Simulation summary

| Crystal | Space group | Case | Functional | Remark | Result |
|---|---|---|---|---|---|
| LiF(100) facet | - | ligand transfer F* + BF2Cl → Cl* + BF3, which hands Cl to a top Li atom (originally bonded to 5 F), surface area of 1.18 nm² per cell | r2SCAN+rVV10 | this method missed its lab check on barriers; a lower path may exist; the product has a lower form; the saddle may be that of another motion | max_(i<j) (Ej − Ei) along the reaction path, including desorption 2.37 eV |
| acid hydrolysis of the In–N bond in the InN cluster model InF2(H2O)-NHIn(OH)2(H2O) by aqueous H3O⁺ | - | 3 additional explicit water molecules, 1 M etchant, hydrolysis | B3LYP-D4/C-PCM | this method missed its lab check; the metal has fewer neighbors than in many solids, so may react far more easily than its film; the metal may hold too few waters; ωB97M-V's barriers on metals are below measured ones; forms with a further bridge, which can be much lower, were left out | Gibbs free energy increase at 25 °C between the two points that define the ωB97M-V barrier 84.5 kJ mol⁻¹ |
| polar orthorhombic (Pca21) ZrO2 with Zn on 3.12% of the cation sites and compensating vacancies on 1.56% of the O sites | - | film constrained in plane to the (111) net of the polar phase, biaxially strained by -2%, own lowest-energy orientation, alloy modeled by one Zr31ZnO63 SQS | r2SCAN+rVV10 | - | cell volume divided by the number of cation sites 33.19 Å³; σin-plane, mean (+ tensile, − compressive) -7.4 GPa |
| monoclinic hafnium(IV) oxide | - | pair made of Mg on the Hf site and Sn on the Hf site, defect charge -1, electron spin 1/2, point symmetry ~C1 | PBEsol on HSE06 geometries | this charge is never the stable one | spin population summed over all Hf atoms -0.03 electrons; spin population summed over all Mg atoms 0.00 electrons; spin population summed over all O atoms 1.03 electrons; spin population summed over all Sn atoms -0.01 electrons |
| indium gallium oxide (amorphous, 1 In per 2 Ga) | - | O atom (bonded to 2 In and 1 Ga at 1.89 to 2.11 Å), pristine, quenched model 3 | r2SCAN with semicore states | such values missed their lab check; a learned potential made the glass | ¹⁷O QCC (C_Q) 3.23 MHz |
| hafnium(III) nitride | Fm-3m | Be diffusion by exchange with a vacancy, on the Hf sublattice, in a pair with one Hf vacancy | PBEsol on r2SCAN geometries | not checked against measurements | binding energy of the solute–vacancy pair (positive values mean binding) 0.27 eV |
| RuOF4* → RuF4* + O* on Ru(0001) precovered with 7.9 CO/nm² | - | in-plane cell area 1.02 nm² | harmonic transition-state theory on optB88-vdW//rev-vdW-DF2 | the same calculation in rev-vdW-DF2 missed its lab check on clean surfaces' barriers; may be too fast, as any rise to the separated fragments isn't counted | log10(kf/s⁻¹) at 200 °C 11.3; log10(kf/s⁻¹) at 300 °C 11.6; log10(kf/s⁻¹) at 400 °C 11.7; log10(sr) at 300 °C, with sr the reactive sticking coefficient without blocking by the layer 0.0 |
| tungsten monocarbide | P-6m2 | free-standing [2-1-10] nanowire (d = 1.86 nm), longitudinal transport at 300 K, one 76-atom W38C38 unit per period | RPBE on rescaled r2SCAN geometries | not checked against measurements | Sharvin conductance 16.6 G₀; ballistic conductance per unit cross-sectional area 0.467 ×10¹⁵ S/m²; ratio of ballistic conductance per cross-sectional area to that of the bulk 1.70; conductivity relative to bulk at the same constant relaxation time 1.18; ratio of majority-spin to total ballistic conductance 50 % |
| gaseous Hf(MeCp)Me(OMe) | - | name: methoxo(methyl)(methylcyclopentadienyl)hafnium | G0W0@ωB97X-D3(BJ)//ωB97X-D3(BJ) | not checked against measurements | electron binding energy of occupied level 13, numbered downward from the highest with degenerate levels taken together 15.3 eV; electron binding energy of occupied level 14, numbered downward from the highest with degenerate levels taken together 16.8 eV; electron binding energy of occupied level 15, numbered downward from the highest with degenerate levels taken together 17.7 eV; electron binding energy of occupied level 16, numbered downward from the highest with degenerate levels taken together 18.1 eV; electron binding energy of occupied level 17, numbered downward from the highest with degenerate levels taken together 20.7 eV; electron binding energy of occupied level 18, numbered downward from the highest with degenerate levels taken together 21.5 eV |
| wurtzite GaN | P63mc | P on N's site next to interstitial Li, in its lowest form at each charge | DD-r2SCAN | not checked against measurements | algebraically smallest eigenvalue of Pij, the elastic dipole tensor, in the +1 charge state with EF at the valence-band edge (positive if the crystal expands) 23.1 eV; elastic dipole P_mid (intermediate eigenvalue, positive for outward expansion of the crystal), charge +1, EF = VBM 24.7 eV; maximum eigenvalue of the elastic dipole tensor Pij for q = +1 and EF = E_VBM (positive = expansive) 25.5 eV |
| alpha-quartz GeO2 | P3121 | Si on Ge's site, charge 0, C2 symmetry, local vibrational mode: the 7th highest of 10, in a phonon gap | r2SCAN | its lab check passed, but had no case like this; may lie within the host's longitudinal optical band | harmonic vibrational frequency 635 1/cm; harmonic frequency with the defect's ²⁸Si replaced by ³⁰Si 629 1/cm |
| amorphous Al2O3 on an amorphous InGa3Zn2O8 substrate | - | added Sn atom (bonded to 3 O at 2.07 to 2.28 Å; 0.8 Å into the amorphous InGa3Zn2O8 from the interface) at Sn on Ga's site with added H (charge 0; 1.1 Å into the amorphous InGa3Zn2O8 from the interface) in a stack | HSE06 ΔSCF | atoms' shifts narrowly missed their lab check; one small model of the interface | Sn 3d5/2 BE vs. amorphous InGa3Zn2O8 VBM (calibrated to one measured line) 483.81 eV |